KNa2VO4 in I-42m (at 7.5 GPa) was studied in HSE06, where its volume change equals -12.65 %. Al3NPAs in #156 (at 4 GPa) was studied in r2SCAN, where its volume change equals -3.664 %. InGaAlN3 in #156 (at 10 GPa) was studied in r2SCAN, where its volume change equals -5.011 %. GdCuO2 in #194 (at 1.5 GPa) was studied in PBEsol, where its volume change equals -1.210 %. SnSiGe2 in R3m (at 2 GPa) was studied in r2SCAN, where its volume change equals -2.809 %. Within r2SCAN, MgCdSeTe in #160 (at 4 GPa) is found to have a volume change of -7.534 %. Cu4S3O in #121 (at 2.5 GPa) was studied in r2SCAN, where its volume change equals -2.683 %. LaRu2SiAs in #107 (at 6 GPa) was studied in r2SCAN, where its volume change equals -4.198 %.